{"compound": "a-InGaZnO₄", "system": "Zn atom (neighbours O at 1.94, 1.96 and 2.01 Å; H at 1.62 Å; nearest metal Zn at 2.99 Å; 1.62 Å from the defect) at interstitial H (charge -1; as H on metal; nearest metals Zn at 1.6 Å, Zn at 1.8 Å, Ga at 2.6 Å, Zn at 2.7 Å and In at 3.2 Å)", "method": "r²SCAN", "remark": "not checked against measurements; a learned potential made the glass; usually not the lowest form at this charge; without the cell's charged background, about 0.2 eV higher per unit of positive charge; with the core hole its sign may differ", "ΔEB(Zn 1s, initial state) with respect to the pristine-film Zn average [eV]": -0.14, "initial-state ΔBE(Zn 1s) vs. the same atom without the defect [eV]": -0.35}